BiSc<sub>3</sub>S<sub>6</sub> in P2<sub>1</sub>/m
functional: the study of doping limits (r2SCAN, against HSE06's band edges)
depth of the n-type pinning level below the bottom of the conduction band: 0.85 eV
p-type dopability limit above the valence band edge: 0.40 eV
larger of the doping-limit offsets E<sub>C</sub> − E<sub>lim</sub>(n) and E<sub>lim</sub>(p) − E<sub>V</sub>: 0.85 eV

Hg<sub>5</sub>Cd<sub>11</sub>P<sub>32</sub> in P1
functional: the study of doping limits (r2SCAN+rVV10, against HSE06's band edges)
depth of the n-type pinning level below the bottom of the conduction band: 0.28 eV
p-type dopability limit above the valence band edge: -0.11 eV

MgGa2SiN4 in I-42m
functional: the study of doping limits (r2SCAN, against HSE06's band edges)
depth of the n-type pinning level below the bottom of the conduction band: 0.39 eV
p-type dopability limit above the valence band edge: 1.71 eV

CaAgAsO<sub>4</sub> in Pnma
functional: the study of doping limits (r2SCAN, against HSE06's band edges)
depth of the n-type pinning level below the bottom of the conduction band: 1.39 eV

Tl<sub>2</sub>SrTe<sub>2</sub> in P4/nmm
functional: the study of doping limits (r2SCAN, against HSE06's band edges)
depth of the n-type pinning level below the bottom of the conduction band: 0.13 eV
p-type dopability limit above the valence band edge: -0.22 eV

B<sub>2</sub>CS in I-42d
functional: the study of doping limits (r2SCAN, against HSE06's band edges)
depth of the n-type pinning level below the bottom of the conduction band: 0.27 eV
p-type dopability limit above the valence band edge: -0.30 eV

MgGeAs2 in I-42d
functional: the study of doping limits (r2SCAN, against HSE06's band edges)
depth of the n-type pinning level below the bottom of the conduction band: 0.10 eV
p-type dopability limit above the valence band edge: 0.15 eV

K<sub>6</sub>TaNb<sub>5</sub>O<sub>18</sub> in Pmm2
functional: the study of doping limits (r2SCAN, against HSE06's band edges)
depth of the n-type pinning level below the bottom of the conduction band: -1.29 eV

TaNbO<sub>5</sub> in P2<sub>1</sub>/m
functional: the study of doping limits (r2SCAN, against HSE06's band edges)
depth of the n-type pinning level below the bottom of the conduction band: 0.12 eV

CsCuHfSe<sub>3</sub> in Cmcm
functional: the study of doping limits (r2SCAN, against HSE06's band edges)
depth of the n-type pinning level below the bottom of the conduction band: 0.33 eV

Cd3TeSeS in P6_3mc
functional: the study of doping limits (r2SCAN+rVV10, against HSE06's band edges)
depth of the n-type pinning level below the bottom of the conduction band: -0.71 eV

In4SbAsP2 in C2
functional: the study of doping limits (r2SCAN+rVV10, against HSE06's band edges)
depth of the n-type pinning level below the bottom of the conduction band: -0.89 eV
p-type dopability limit above the valence band edge: -0.44 eV